| formula | space group | system | theory | remark | result |
|---|---|---|---|---|---|
| HgPbSe2 | P-4m2, tetragonal | - | TM | - | formation energy -0.16 eV/atom |
| NbCo2Si | Fm-3m, cubic | - | r2SCAN | - | density of states within about 0.2 eV of the Fermi energy 0.346 states/eV per atom; average electron speed at the Fermi level 4.391 10⁵ m/s; degree of spin polarisation around EF 76.99 %; largest local spin magnetic moment μ_spin 1.396 Bohr magnetons |
| zinc metavanadate | Amm2, orthorhombic | - | HSE06 | - | formation energy -2.19 eV/atom |
| C6H6IP | P21/m, monoclinic | -0.8% uniaxial deformation along [010] | r²SCAN+D3(BJ) | - | E_strained − E_unstrained 0.054 meV/atom; uniaxial stress (tension positive) -0.124 GPa |
| MgSn3C4N8 | R-3m, rhombohedral | - | BEEF-vdW | - | computed smallest valence-to-conduction band gap at the same k-point 2.128 eV |
| wurtzite AlSb | P63mc | - | LDA | - | relative total energy (Pa-3 phase taken as zero) -83.66 meV/atom |
| LaScP2 | R-3m | - | WC | - | density of states within about 0.2 eV of the Fermi energy 0.143 states/eV per atom |
| moly disulfide | P-6m2, hexagonal | ε_biax = -1.5% in the (0001) plane | HSE06+D3 | - | computed smallest valence-to-conduction band gap at the same k-point 2.467 eV; E_strained − E_unstrained 7.991 meV/atom; ⟨σ∥⟩ (tension positive) -4.707 GPa |
| Co2PtCu4 | P1 | - | PBEsol | - | volume per atom 11.7 Å³ per atom |
| ZnAl2Se2S2 | P-4, tetragonal | - | r2SCAN | - | CBM effective mass 0.30 m0 |
| Ag2SbGaSe4 | Fmm2, orthorhombic | - | PBEsol | doubtful: it relaxed to a cell whose proportions differ from the given one's by over 8% | E − E(I-4 ordering) -23.07 meV/atom |
| Co2Ag2GaSb | P-6m2 | - | r2SCAN | - | density of states within about 0.2 eV of the Fermi energy 0.750 states/eV per atom |
| ScMn6Al2Ge4 | P-6m2 | spins ferromagnetic | PBEsol | - | formation energy -0.34 eV/atom |
| Ge7Si | Cm, monoclinic | +1.5% uniaxial deformation along [100] | PBEsol | - | volume per atom 22.8 Å³ per atom |
| SrCu4Sn2 | I4/mcm, tetragonal | +2.4% biaxial strain parallel to (001), zero out-of-plane strain | r2SCAN | - | mean nearest-neighbor separation 2.652 Å; smallest first-neighbour distance of tin 2.659 Å; maximum distance from Sn to its first-shell neighbors 2.777 Å |
| Rb2LaInO4 | P2/m, monoclinic | - | mBEEF | - | volume per atom 17.9 Å³ per atom |
| MnAu6Ag2 | C2/m, monoclinic | - | PET-OMat-S (machine-learned potential) | - | formation energy -0.09 eV/atom |
| In4Al2Sb3As3 | P-4m2, tetragonal | - | HSE06 | doubtful | optical extinction coefficient at a wavelength of 589 nm 0.644 |
| Ti4MnPd3 | P4/mmm | - | r2SCAN | - | a-axis length 2.915 Å; lattice parameter c 13.98 Å; volumetric mass density 7.910 g/cm^3; mean nearest-neighbor separation 2.668 Å |
| germanium carbide | P3m1, trigonal | P = 4 GPa | HSE06 | - | CBM effective mass 0.45 m0 |
| RuNi3 | Pm-3m, cubic | - | PET-OMat-S (machine-learned potential) | - | bulk modulus B 206 GPa |
| HfFeIr2Co2Ga2 | P-4m2, tetragonal | - | mBEEF | doubtful: it includes the strain energy of another functional's geometry | formation energy -0.56 eV/atom |
| GaAuTe2 | R-3m, rhombohedral | - | MS0 | - | computed E_gap 0.00 eV |
| Pd4PtS | C2/m, monoclinic | - | PBEsol | - | average S-site bond length (12 nearest neighbors) 2.745 Å |